Compound & Symmetry & Case & Theory & Remark & Isotropic ⁸⁹Y hyperfine coupling a [MHz] & Axial ⁸⁹Y hyperfine coupling b (A∥ = a + 2b) [MHz] \\
\hline
cubic Y2O3 & Ia-3 & Zr on Y's site, charge 0, spin 1/2, on the Y site with 6 O at a mean 2.28 Å, about C3 symmetry, nucleus: Y with 6 O at 2.25 to 2.33 Å, 3.52 Å from the atom with the most spin, mean of 3 alike & DD-PBE0 on HSE06 geometries & hardly checked against measurements for such a metal; the isotropic part lacks core polarization & -4.10 & 0.11 \\